Calculated properties

trigonal K<sub>3</sub>CaMg<sub>2</sub>H<sub>9</sub> in P-3m1 | r2SCAN | distance to the next valence band: 0.17 eV
rhombohedral RbNaLiP in R3m | r2SCAN+rVV10 | distance to the next valence band: 0.00 eV
NbP2Se8 in P-4n2 | r2SCAN+rVV10 | distance to the next valence band: 0.00 eV
orthorhombic Na<sub>2</sub>LaInF<sub>8</sub> in Pmmm | r2SCAN | distance to the next valence band: 0.00 eV
cubic LaNiSb in F-43m | r2SCAN | distance to the next valence band: 0.00 eV
triclinic C<sub>7</sub>H<sub>11</sub>NO<sub>8</sub>Sr in P-1 | r2SCAN+rVV10 | distance to the next valence band: 0.01 eV
KTlCdGeTe4 in I222 | r2SCAN+rVV10 | distance to the next valence band: 0.24 eV
trigonal KMgInBr<sub>6</sub> in P-31c | r2SCAN+rVV10 | distance to the next valence band: 0.00 eV
triclinic Sr<sub>2</sub>AtO<sub>6</sub>H in P1 | r2SCAN | distance to the next valence band: 0.03 eV
trigonal ordered Mg<sub>0.5</sub>Zn<sub>0.5</sub>S in P3m1 | r2SCAN | distance to the next valence band: 0.00 eV
triclinic Cs<sub>2</sub>Al<sub>2</sub>O(PO<sub>4</sub>)<sub>2</sub> in P-1 | r2SCAN | distance to the next valence band: 0.00 eV
NaLiIn2Te4 in I-4 | r2SCAN+rVV10 | distance to the next valence band: 0.08 eV